First-principles data

Task: estimate the ωB97X-D3(BJ) result for gaseous LaH(iPr)2⁺ (doublet, cation of: hydridodiisopropyllanthanum).
Answer: distance between the central La atom and a coordinating H atom 2.082 Å, shortest centre–ligand La–C bond distance 2.371 Å, longest La(center)–C(ligand) distance 2.733 Å, angle between two La–C bonds 99 degrees, C-La-H bond angle (min.) 98 degrees and largest C–La–H bond angle 115 degrees